Simulation summary

| crystal | symmetry | system | theory | remark | result |
|---|---|---|---|---|---|
| monoclinic HfO2 | - | pair made of sulfur incorporated on the oxygen sublattice and tungsten incorporated on the hafnium sublattice, charge +1, spin 1/2, on the O site with 4 Hf at a mean 2.20 Å, about C1 symmetry, nucleus: W with 6 O at 1.86 to 2.37 Å and 1 S at 2.27 Å, part of the defect and with the most spin | PBEsol on HSE06 geometries | - | ∫(ρ↑ − ρ↓) dV over the atom's Voronoi cell 0.662 electrons |
| rutile SnO2 | - | pair made of gallium incorporated on the tin sublattice and indium incorporated on the tin sublattice, charge -1, spin 1/2, about Cs symmetry, nucleus: Sn with 6 O at 2.02 to 2.10 Å, 3.77 Å from the atom with the most spin | r²SCAN on HSE06 geometries | - | ∫(ρ↑ − ρ↓) dV over the atom's Voronoi cell -0.001 electrons |
| α-quartz SiO2 | - | pair made of boron incorporated on the silicon sublattice and sulfur incorporated on the oxygen sublattice, charge 0, spin 1/2, about C1 symmetry, nucleus: Si with 3 O at 1.61 Å and 1 S at 2.09 Å, 2.09 Å from the atom with the most spin | DD-PBE0 on HSE06 geometries | - | ∫(ρ↑ − ρ↓) dV over the atom's Voronoi cell 0.010 electrons |
| ZB GaAs | - | pair made of magnesium incorporated on the gallium sublattice and a missing arsenic atom, charge +1, spin 1/2, about C3v symmetry, nucleus: Ga with 4 As at 2.46 to 2.48 Å, 3.82 Å from the atom with the most spin, mean of 6 alike | PBEsol on HSE06 geometries | this charge is never the stable one; not fully relaxed | ∫(ρ↑ − ρ↓) dV over the atom's Voronoi cell 0.008 electrons |
| zinc-blende InP | F-43m, cubic | pair made of magnesium incorporated on the indium sublattice and a phosphorus-on-indium antisite defect, charge 0, spin 1/2, about C1 symmetry, nucleus: P with 3 In at 2.56 to 2.57 Å and 1 P at 2.64 Å, with the most spin | PBEsol on HSE06 geometries | - | ∫(ρ↑ − ρ↓) dV over the atom's Voronoi cell 0.289 electrons |
| hexagonal La2O3 | P-3m1, trigonal | cobalt incorporated on the lanthanum sublattice, charge +3, spin 5/2, about Cs symmetry, nucleus: La with 6 O at 2.33 to 2.63 Å, 3.56 Å from the atom with the most spin | PBEsol on HSE06 geometries | a lower, rearranged state exists; not a gapped ground state in this method | ∫(ρ↑ − ρ↓) dV over the atom's Voronoi cell 0.007 electrons |
| monoclinic ZrO2 | P21/c, monoclinic | pair made of calcium incorporated on the zirconium sublattice and a missing oxygen atom, charge -1, spin 1/2, on the O site with 3 Zr at a mean 2.09 Å, about C1 symmetry, nucleus: Zr with 6 O at 2.04 to 2.26 Å, with the most spin | r²SCAN on HSE06 geometries | - | ∫(ρ↑ − ρ↓) dV over the atom's Voronoi cell 0.337 electrons |
| zircon-type ZrSiO4 | - | pair made of lanthanum incorporated on the zirconium sublattice and a missing oxygen atom, charge -2, spin 1/2, about Cs symmetry, nucleus: Zr with 7 O at 2.13 to 2.32 Å, with the most spin | PBEsol on HSE06 geometries | - | ∫(ρ↑ − ρ↓) dV over the atom's Voronoi cell 0.402 electrons |
| 4H-SiC | - | beryllium incorporated on the silicon sublattice, 4H polytype, charge 0, spin 1, on the hexagonal site of Si, about Cs symmetry, nucleus: Si with 4 C at 1.87 to 1.90 Å, 1.87 Å from the atom with the most spin, mean of 2 alike, the lower in isotropic coupling's size of 2 such | PBEsol on HSE06 geometries | - | ∫(ρ↑ − ρ↓) dV over the atom's Voronoi cell 0.011 electrons |
| rutile GeO2 | - | ruthenium incorporated on the germanium sublattice, charge 0, spin 1, about D2h symmetry, nucleus: Ru with 6 O at 1.95 Å, part of the defect and with the most spin | DD-PBE0 on HSE06 geometries | - | ∫(ρ↑ − ρ↓) dV over the atom's Voronoi cell 1.502 electrons |
| diamond cubic Si | - | pair made of a platinum substitutional and a sulfur substitutional, charge -1, spin 1/2, about Cs symmetry, nucleus: Si with 1 Pt at 2.35 Å and 3 Si at 2.35 to 2.37 Å, 2.35 Å from the atom with the most spin, mean of 2 alike | r²SCAN on HSE06 geometries | this charge is never the stable one | ∫(ρ↑ − ρ↓) dV over the atom's Voronoi cell 0.139 electrons |
| ordered Hf0.5Zr0.5O2 | Pc, monoclinic | pair made of lanthanum incorporated on the zirconium sublattice and the hydrogen interstitial, polar orthorhombic phase, Hf and Zr in alternate (001) planes, charge -1, spin 1/2, about C1 symmetry, nucleus: Hf with 7 O at 2.06 to 2.23 Å, 3.37 Å from the atom with the most spin | PBEsol on HSE06 geometries | this charge is never the stable one | ∫(ρ↑ − ρ↓) dV over the atom's Voronoi cell 0.029 electrons |
| c-BN | - | pair made of silicon incorporated on the boron sublattice and a missing nitrogen atom, charge +1, spin 1/2, about Cs symmetry, nucleus: Si with 3 N at 1.76 to 1.81 Å, part of the defect, 2.27 Å from the atom with the most spin | PBEsol on HSE06 geometries | - | ∫(ρ↑ − ρ↓) dV over the atom's Voronoi cell 0.169 electrons |
| beta-Si3N4 | - | mercury incorporated on the silicon sublattice, charge -1, spin 1/2, about Cs symmetry, nucleus: Si with 4 N at 1.66 to 1.75 Å, 4.17 Å from the atom with the most spin, mean of 2 alike | r²SCAN on HSE06 geometries | - | ∫(ρ↑ − ρ↓) dV over the atom's Voronoi cell 0.003 electrons |
| rutile TiO2 | P42/mnm | Ni on Ti's site, charge -1, spin 1/2, about C2h symmetry, nucleus: Ti with 6 O at 1.86 to 2.01 Å, 3.53 Å from the atom with the most spin, mean of 4 alike | r²SCAN on HSE06 geometries | - | ∫(ρ↑ − ρ↓) dV over the atom's Voronoi cell 0.015 electrons |
| zinc-blende GaP | - | titanium incorporated on the gallium sublattice, charge 0, spin 1/2, about D2 symmetry, nucleus: Ga with 4 P at 2.35 to 2.36 Å, 3.89 Å from the atom with the most spin, mean of 4 alike | DD-PBE0 on HSE06 geometries | - | ∫(ρ↑ − ρ↓) dV over the atom's Voronoi cell 0.010 electrons |
| bixbyite In2O3 | - | gold incorporated on the indium sublattice, charge +1, spin 1/2, on the In site with 6 O at a mean 2.18 Å, about Ci symmetry, nucleus: In with 6 O at 2.12 to 2.27 Å, 3.38 Å from the atom with the most spin, mean of 2 alike | HSE06 hybrid DFT | this charge is never the stable one | ∫(ρ↑ − ρ↓) dV over the atom's Voronoi cell -0.001 electrons; net s-electron spin within the atom's projector augmented-wave sphere -0.002 electrons; PAW-sphere p spin population of the atom -0.001 electrons |
| diamond (C) | - | pair made of an aluminum substitutional and a tin substitutional, charge 0, spin 1/2, about Cs symmetry, nucleus: Sn with 6 C at 1.95 to 2.42 Å and 1 Al at 2.32 Å, part of the defect, 2.13 Å from the atom with the most spin | HSE06 hybrid DFT | - | ∫(ρ↑ − ρ↓) dV over the atom's Voronoi cell 0.020 electrons; net s-electron spin within the atom's projector augmented-wave sphere 0.007 electrons; PAW-sphere p spin population of the atom 0.010 electrons; d contribution to the site's PAW-sphere spin magnetisation 0.016 electrons; N_f↑ − N_f↓ in the atom's PAW sphere 0.005 electrons |
| zinc-blende Si0.5Ge0.5 | - | selenium incorporated on the silicon sublattice, an ordered alloy, charge +1, spin 1/2, about Td symmetry, nucleus: Ge with 4 Si at 2.40 Å, 3.93 Å from the atom with the most spin, mean of 12 alike | DD-PBE0 on HSE06 geometries | - | ∫(ρ↑ − ρ↓) dV over the atom's Voronoi cell 0.003 electrons |
| α-Al2O3 | R-3c, rhombohedral | pair made of calcium incorporated on the aluminum sublattice and the copper interstitial, charge -1, spin 1/2, about C3 symmetry, nucleus: Cu with 6 O at 2.10 to 2.24 Å and 1 Al at 2.14 Å, part of the defect, 2.14 Å from the atom with the most spin | DD-PBE0 on HSE06 geometries | this charge is never the stable one | ∫(ρ↑ − ρ↓) dV over the atom's Voronoi cell 0.227 electrons |
| hafnon (HfSiO4) | - | pair made of titanium incorporated on the hafnium sublattice and a missing oxygen atom, charge +1, spin 1/2, about Cs symmetry, nucleus: Ti with 7 O at 2.02 to 2.50 Å, part of the defect and with the most spin | r²SCAN on HSE06 geometries | - | ∫(ρ↑ − ρ↓) dV over the atom's Voronoi cell 0.900 electrons |
| cubic Y2O3 | - | pair made of zirconium incorporated on the yttrium sublattice and zirconium incorporated on the yttrium sublattice, charge -1, spin 1/2, on the Y site with 6 O at a mean 2.28 Å and the Y site with 6 O at a mean 2.28 Å, about C1 symmetry, nucleus: Zr with 6 O at 2.10 to 2.81 Å, part of the defect, 3.49 Å from the atom with the most spin | DD-PBE0 on HSE06 geometries | - | ∫(ρ↑ − ρ↓) dV over the atom's Voronoi cell 0.005 electrons |
| diamond-cubic Ge | Fd-3m | Sb on Ge's site next to a vacancy of Ge, at the measured lattice, charge 0, spin 1/2, about Cs symmetry, nucleus: Ge with 4 Ge at 2.45 to 2.47 Å, 2.47 Å from the atom with the most spin | PBEsol on HSE06 geometries | another electronic state than HSE06's | ∫(ρ↑ − ρ↓) dV over the atom's Voronoi cell 0.006 electrons |
| Si2N2O | Cmc21, orthorhombic | manganese incorporated on the silicon sublattice, charge -2, spin 5/2, about C1 symmetry, nucleus: Si with 1 O at 1.64 Å and 3 N at 1.65 to 1.75 Å, 3.07 Å from the atom with the most spin | PBEsol on HSE06 geometries | - | ∫(ρ↑ − ρ↓) dV over the atom's Voronoi cell 0.017 electrons |
| 2H-AlN | - | pair made of magnesium incorporated on the aluminum sublattice and yttrium incorporated on the aluminum sublattice, charge 0, spin 1/2, about Cs symmetry, nucleus: Al with 4 N at 1.87 to 1.90 Å, 4.52 Å from the atom with the most spin, mean of 2 alike | DD-PBE0 on HSE06 geometries | - | ∫(ρ↑ − ρ↓) dV over the atom's Voronoi cell 0.004 electrons |